reaction Ir(EtCp)(chd)* → Ir(cyclo[CH2CHCHCHCHCH])(EtCp)* + H* on Ir(111) precovered with 3.7 NH per nm², 1.61 nm² cell, chd: 1,3-cyclohexadiene by r²SCAN+rVV10//rev-vdW-DF2 (remark: the same calculation in rev-vdW-DF2 missed its lab check on clean surfaces' barriers; the layer has a lower arrangement that the search missed; the search may have missed a lower arrangement of the layer; it binds differently on the clean surface) => ΔΔE_TS (covered − clean, each vs. gas phase) 0.80 eV
Ru(acac)2(CO)2* -> Ru(acac)2(CO)* + CO* on Ru(0001), O precoverage 7.5 per nm², 1.59 nm² cell, acac: acetylacetonate by RPBE//rev-vdW-DF2 => ΔΔE_TS (covered − clean, each vs. gas phase) 1.60 eV